Simulation summary

* CsTa₃O₆(SeO₃)₂ in No. 164, V_Ta, 2d position, fractional coordinates 1/3, 2/3, 0.3: r2SCAN with HSE06 band edges unpaired electrons (charge +3) 2, unpaired electrons (charge -5) 0.00
* Cu2SiSe3 in Cc, Al on Si's site, in the growth that favours it most: r2SCAN with HSE06 band edges formation energy with Fermi level at valence band top (charge 0) 0.58 eV, formation energy with Fermi level at valence band top (charge -1) 0.63 eV
* HgZnSe₂ in No. 33, Li_Hg, under the most favorable growth conditions for the defect: r2SCAN+rVV10 with HSE06 band edges formation energy with Fermi level at valence band top (charge +1) 1.04 eV, formation energy with Fermi level at valence band top (charge 0) 0.67 eV, formation energy with Fermi level at valence band top (charge -1) 0.72 eV
* La₃CuSnSe₇ in No. 173, La_Sn: r2SCAN+rVV10 with HSE06 band edges transition level above valence band (0/-1) 0.05 eV, transition level below conduction band (0/-1) 2.13 eV
* Cu2MgSiSeS3 in Cm, Si vacancy, in the growth that favours it most: r2SCAN with HSE06 band edges (remark: further charges may be stable) formation energy with Fermi level in mid gap 3.18 eV
* Zn2Ge2AsP3 in C2, Er on Zn's site: r2SCAN with HSE06 band edges unpaired electrons outside 4f shells (charge +1) 0.00, unpaired electrons outside 4f shells (charge 0) 1, unpaired electrons outside 4f shells (charge -1) 0.00
* La₃V₂N₆ in No. 139, dilute B_N: DFT-r2SCAN heat of solution at saturation 2.78 eV, change of volume 6.3 Å³ per solute atom
* InN in F-43m, N on In's site, in equilibrium with the phases into which the crystal would decompose: r2SCAN with HSE06 band edges formation energy with Fermi level in mid gap 5.37 eV
* Lu₂Ti₄O₁₁ in No. 15, Tiᵢ, under the most favorable growth conditions for the defect: r2SCAN with HSE06 band edges (remark: further charges may be stable) formation energy with Fermi level in mid gap -3.48 eV
* ZrHSeBr in No. 160: r2SCAN+rVV10 calculated layer band gap 2.23 eV, calculated layer least direct gap 2.26 eV
* 3C-carborundum, As_Si: DFT-HSE06 (remark: further charges may be stable) transition level below conduction band (+1/0) 0.04 eV; vs observed: SiC (4H, P63mc): defect level below the conduction band 66.8 meV (for As, donor, hexagonal site)
* CrN in Cmcm, (111) surface, ending in half a plane of Cr over N: DFT-r2SCAN filled surface states above valence top 0.42 eV, empty surface states below conduction bottom 0.49 eV, tensile surface stress averaged over directions 0.5 N/m
* gallium(III) arsenide, Ga_As-As_Ga associate: DFT-HSE06 metastable transition level above valence band (-1/-2) 0.85 eV, metastable transition level below conduction band (-1/-2) 0.50 eV
* BaLaAuTeSe₂ in No. 63, N_Te, under the most favorable growth conditions for the defect: r2SCAN+rVV10 with HSE06 band edges formation energy with Fermi level at valence band top (charge 0) 3.82 eV, formation energy with Fermi level at valence band top (charge -1) 3.85 eV
* anti-CdI2-type ditantalum carbide, Al at infinite dilution: DFT-r2SCAN (remark: it replaces Ta) heat of solution at saturation 1.52 eV, change of volume -1.9 Å³ per solute atom
* chromium(IV) oxide (0 0 1) in No. 62, top layer 2 O, then Cr: DFT-r2SCAN work function 6.7 eV
* ZnWO4 in P21/c, (001) surface, ending in O over O and ZnW: DFT-r2SCAN tensile surface stress averaged over directions 1.3 N/m
* BaSi2O5 in C2/c, P on Si's site, site 8f at 0.07 0.11 0.77: DD-RSH-CAM transition level above valence band (+1/-1) 7.13 eV, transition level below conduction band (+1/-1) 1.99 eV
* calcium selenogallate in No. 97, F_Se, under the most favorable growth conditions for the defect: r2SCAN+rVV10 with HSE06 band edges (remark: further charges may be stable) formation energy with Fermi level in mid gap 1.85 eV
* Zr₀.₉₃₈Mn₀.₀₆₂O₂ in No. 14, randomly substituted solid solution: DFT-r2SCAN volume 12 Å³ per atom
* C-type scandium(III) oxide, N_O-F_O associate: DFT-r2SCAN (remark: the host may rearrange around F_O–N_O(+5)) metastable transition level above valence band (+5/+4) 0.12 eV
* hexagonal zirconium monophosphide (101̄0) in No. 194, top layer P (out of Zr₂P), then 2 Zr (out of Zr₂P) and 2 P: DFT-r2SCAN tensile surface stress averaged over directions 0.7 N/m
* lead diselenide (1 0 0) in No. 205, top layer Se, then Pb: r2SCAN+rVV10 outer atoms move out from slab middle (Se) -0.19 Å
* yttrium monoaluminate perovskite, Eu_Y: DFT-HSE06 transition level above valence band (+1/0) 0.04 eV, transition level below conduction band (+1/0) 7.39 eV, transition level above valence band (0/-1) 4.20 eV, transition level below conduction band (0/-1) 3.23 eV